Computed values

Crystal	System	Functional	Remark	Harmonic O-H stretch wavenumber [cm-1]	O-H bond length [Å]	Bader charge of H [e]
amorphous indium gallium zinc oxide (In:Ga:Zn = 1:3:6 in atomic ratio) with interstitial hydrogen	+1 charge state, OH with O bonded to Ga×2 (1.93/1.98 Å), d(H···O) = 2.4 Å to the next O	r2SCAN	a learned potential made the glass; this method's wavenumbers just missed their lab check	3589	0.975	0.61
hydrogen interstitial in melt-quenched amorphous InGaZnO4 (3 K/ps)	charge +1, hydroxyl O bonded to Zn at 1.97 and 2.09 Å and In at 2.18 Å, next O at 1.44 Å from H	r2SCAN	a learned potential made the glass; this method's wavenumbers just missed their lab check	2573	1.022	0.64
amorphous indium gallium zinc oxide (In:Ga:Zn = 4:1:1 in atomic ratio) with interstitial hydrogen	q = +1, hydroxyl site: O coordinated by Zn (2.05 Å), In (2.16 Å), In (2.16 Å), next O 1.57 Å away from H	r2SCAN	a learned potential made the glass; this method's wavenumbers just missed their lab check	2745	1.015	0.61
H_i in a-Ga-Zn-O (Ga:Zn = 5:1)	+1 charge state, OH with O bonded to Ga×2 (1.87/2.19 Å), d(H···O) = 2.2 Å to the next O	r2SCAN	a learned potential made the glass; this method's wavenumbers just missed their lab check	3633	0.972	0.59
H_i in a-Ga-Zn-O (Ga:Zn = 1:2)	defect charge -1, hydroxyl bridging Ga and Zn via its O, with bonds of 1.96 and 2.07 Å respectively, H to next O 2.21 Å	r2SCAN	a learned potential made the glass; this method's wavenumbers just missed their lab check	3677	0.970	0.60
interstitial H in amorphous In-Ga-Zn oxide (In:Ga:Zn = 1:2:1)	charge +1, as a hydroxyl whose O is bonded to Zn at 1.92 Å, Zn at 1.99 Å, with the next O 2.61 Å from H	r2SCAN	a learned potential made the glass; this method's wavenumbers just missed their lab check	3768	0.964	0.56
H_i in a-In-Ga-O (In:Ga = 1:5)	charge -1 (hydroxyl), O–Ga bond lengths 1.91, 2.13 and 2.18 Å, H to next O 1.75 Å	r2SCAN	a learned potential made the glass; this method's wavenumbers just missed their lab check	3457	0.978	0.60
interstitial H in amorphous In-Ga-Zn oxide (In:Ga:Zn = 10:1:1)	charge +1, as a hydroxyl whose O is bonded to In at 2.16 Å, In at 2.29 Å, In at 2.46 Å, with the next O 2.58 Å from H	r2SCAN	a learned potential made the glass; this method's wavenumbers just missed their lab check	3664	0.972	0.60
amorphous Ga2O3 containing an H_i defect	-1 charge state, OH with O bonded to Ga×2 (1.92/1.96 Å), d(H···O) = 1.86 Å to the next O	r2SCAN	a learned potential made the glass; this method's wavenumbers just missed their lab check	3488	0.978	0.64
interstitial H in amorphous In-Ga oxide (In:Ga = 1:1)	charge +1, as a hydroxyl whose O is bonded to Ga at 1.93 Å, In at 2.12 Å, with the next O 1.77 Å from H	r2SCAN	a learned potential made the glass; this method's wavenumbers just missed their lab check	3194	0.993	0.62
amorphous indium gallium zinc oxide (In:Ga:Zn = 2:1:3 in atomic ratio) with interstitial hydrogen	q = +1, hydroxyl site: O coordinated by Zn (2.06 Å), In (2.28 Å), In (2.38 Å), next O 2.13 Å away from H	r2SCAN	a learned potential made the glass; this method's wavenumbers just missed their lab check	3465	0.981	0.60
amorphous indium gallium zinc oxide (In:Ga:Zn = 1:1:4 in atomic ratio) with interstitial hydrogen	charge +1, hydroxyl O bonded to Zn at 2.03 and 2.06 Å and In at 2.33 Å, next O at 1.7 Å from H	r2SCAN	a learned potential made the glass; this method's wavenumbers just missed their lab check	3078	0.997	0.60
H_i in a-In-Zn-O (In:Zn = 5:1)	defect charge -1, hydroxyl bridging Zn and In via its O, with bonds of 1.97 and 2.18 Å respectively, H to next O 1.77 Å	r2SCAN	a learned potential made the glass; this method's wavenumbers just missed their lab check	3479	0.974	0.58
amorphous indium gallium zinc oxide (In:Ga:Zn = 3:1:1 in atomic ratio) with interstitial hydrogen	-1 charge state, OH with O bonded to In×2 (2.12/2.28 Å), d(H···O) = 1.72 Å to the next O	r2SCAN	a learned potential made the glass; this method's wavenumbers just missed their lab check	3318	0.984	0.60
interstitial H in amorphous In-Ga-Zn oxide (In:Ga:Zn = 4:2:3)	charge +1, as a hydroxyl whose O is bonded to Zn at 2.14 Å, In at 2.16 Å, In at 2.34 Å, with the next O 2.02 Å from H	r2SCAN	a learned potential made the glass; this method's wavenumbers just missed their lab check	3620	0.972	0.60
amorphous indium gallium zinc oxide (In:Ga:Zn = 2:1:1 in atomic ratio) with interstitial hydrogen	Q = -1, μ3-hydroxo, r(M–O) = 1.93, 2.01, 2.30 Å for M = Ga, Zn, In, shortest r(H···O′) = 2.52 Å	r2SCAN	a learned potential made the glass; this method's wavenumbers just missed their lab check	3552	0.974	0.55
amorphous indium gallium zinc oxide (In:Ga:Zn = 1:4:1 in atomic ratio) with interstitial hydrogen	-1 charge state, OH with O bonded to Ga×2 (1.92/2.02 Å), d(H···O) = 2.34 Å to the next O	r2SCAN	a learned potential made the glass; this method's wavenumbers just missed their lab check	3689	0.969	0.58
H_i in a-In-Zn-O (In:Zn = 2:1)	charge -1, hydroxyl O bonded to Zn at 1.98 and 2.22 Å and In at 2.28 Å, next O at 1.79 Å from H	r2SCAN	a learned potential made the glass; this method's wavenumbers just missed their lab check	3257	0.990	0.58
interstitial H in amorphous In-Ga-Zn oxide (In:Ga:Zn = 1:1:2)	charge +1, as a hydroxyl whose O is bonded to Zn at 1.98 Å, Zn at 2.05 Å, In at 2.33 Å, with the next O 1.61 Å from H	r2SCAN	a learned potential made the glass; this method's wavenumbers just missed their lab check	2964	1.002	0.61
amorphous indium gallium zinc oxide (In:Ga:Zn = 2:2:1 in atomic ratio) with interstitial hydrogen	defect charge +1, hydroxyl bridging Zn and In via its O, with bonds of 2.02 and 2.12 Å respectively, H to next O 1.95 Å	r2SCAN	a learned potential made the glass; this method's wavenumbers just missed their lab check	3490	0.978	0.59
H_i in a-In-Zn-O (In:Zn = 1:1)	charge -1, hydroxyl O bonded to Zn at 2.04 and 2.12 Å and In at 2.36 Å, next O at 2.14 Å from H	r2SCAN	a learned potential made the glass; this method's wavenumbers just missed their lab check	3613	0.974	0.58
H_i in a-In-Ga-O (In:Ga = 2:1)	+1 charge state, OH with O bonded to In×2 (2.26/2.32 Å), d(H···O) = 2.0 Å to the next O	r2SCAN	a learned potential made the glass; this method's wavenumbers just missed their lab check	3559	0.973	0.57
H_i in a-In-Zn-O (In:Zn = 1:5)	q = +1, hydroxyl site: O coordinated by Zn (2.03 Å), In (2.24 Å), In (2.26 Å), next O 1.58 Å away from H	r2SCAN	a learned potential made the glass; this method's wavenumbers just missed their lab check	2790	1.011	0.61
H_i in a-In-Ga-O (In:Ga = 1:2)	q = +1, hydroxyl site: O coordinated by Ga (1.85 Å), In (2.34 Å), In (2.49 Å), next O 1.65 Å away from H	r2SCAN	a learned potential made the glass; this method's wavenumbers just missed their lab check	2830	1.012	0.65
H_i in a-Ga-Zn-O (Ga:Zn = 1:1)	defect charge -1, hydroxyl bridging Ga and Zn via its O, with bonds of 1.91 and 1.97 Å respectively, H to next O 2.39 Å	r2SCAN	a learned potential made the glass; this method's wavenumbers just missed their lab check	3672	0.970	0.59
H_i in a-In-W-O (In:W = 14:1)	charge +1 (hydroxyl), O–In bond lengths 2.19, 2.22 and 2.62 Å, H to next O 2.18 Å	r2SCAN	a learned potential made the glass; this method's wavenumbers just missed their lab check	3653	0.972	0.60
amorphous indium gallium tin oxide (In:Ga:Sn = 4:1:1 in atomic ratio) with interstitial hydrogen	q = +1, hydroxyl site: O coordinated by Sn (2.15 Å), In (2.31 Å), In (2.46 Å), next O 2.13 Å away from H	r2SCAN	a learned potential made the glass; this method's wavenumbers just missed their lab check	3519	0.978	0.60
amorphous indium gallium zinc oxide (In:Ga:Zn = 5:1:6 in atomic ratio) with interstitial hydrogen	total charge -1, hydroxyl with metal–O distances 2.09 Å (In), 2.12 Å (Zn), 2.34 Å (In), H lying 1.91 Å from the nearest other O	r2SCAN	a learned potential made the glass; this method's wavenumbers just missed their lab check	3536	0.975	0.58
amorphous indium gallium zinc oxide (In:Ga:Zn = 2:1:2 in atomic ratio) with interstitial hydrogen	charge +1, hydroxyl O bonded to Zn at 1.93 and 2.07 Å and In at 2.43 Å, next O at 1.97 Å from H	r2SCAN	a learned potential made the glass; this method's wavenumbers just missed their lab check	3495	0.979	0.61
interstitial H in amorphous In-Zn oxide (In:Zn = 1:3)	charge -1, as a hydroxyl whose O is bonded to In at 2.25 Å, In at 2.27 Å, In at 2.34 Å, with the next O 1.82 Å from H	r2SCAN	a learned potential made the glass; this method's wavenumbers just missed their lab check	3165	0.994	0.61
interstitial H in amorphous In-Ga-Sn-Zn oxide (In:Ga:Sn:Zn = 2:1:1:2)	defect charge +1, hydroxyl bridging Ga and In via its O, with bonds of 1.91 and 2.08 Å respectively, H to next O 1.44 Å	r2SCAN	a learned potential made the glass; this method's wavenumbers just missed their lab check	2210	1.044	0.64
H_i in a-Ga-Zn-O (Ga:Zn = 2:1)	defect charge +1, hydroxyl bridging Ga and Zn via its O, with bonds of 1.85 and 2.07 Å respectively, H to next O 1.87 Å	r2SCAN	a learned potential made the glass; this method's wavenumbers just missed their lab check	3494	0.976	0.61